formula  symmetry  theory  remark  result
SbGaO3  Pnma, no. 62  LAK  -  electron effective mass m* 1.00 m₀
Al3Zn3Mn2  Pmmm, no. 47  PET-OMat-S (machine-learned potential)  -  bulk modulus 96 GPa
In6NPAs4  Pm  MACE-MPA-0 (machine-learned potential)  -  isotropic shear modulus μ (Hill approximation) 23.48 GPa; polycrystalline Young's modulus (Hill) 62.38 GPa; isotropic Poisson ratio (VRH) 0.328; Vickers hardness H_V from an empirical formula 3.546 GPa; v_L (polycrystal) 4.114 km/s; transverse wave speed c_T in a polycrystalline solid 2.080 km/s
SnAlNb6C2  Fm-3m, no. 225  optB88-vdW  -  mean density of states in a window of roughly ±0.2 eV centred on E_F 1.499 states/eV per atom
Mg2AgCl5  Cmcm  vdW-DF2  doubtful  hole effective mass m_h* harmonically averaged over directions 3.850 m₀
Na5H4F  R-3m  GGA-PBEsol  -  electron effective mass m* 0.50 m₀
D023 MnPd3  I4/mmm  vdW-DF-C09  not the ground state  net spin moment 1.13 μB/atom
Ga2Fe6N  P4/mmm, no. 123  HLE17  -  net spin moment 1.58 μB/atom